{"compound": "monoclinic Cd3 Mg3 S8 Zn2", "space_group": "Pm", "method": "LDA", "volume [Å³/atom]": 21.8}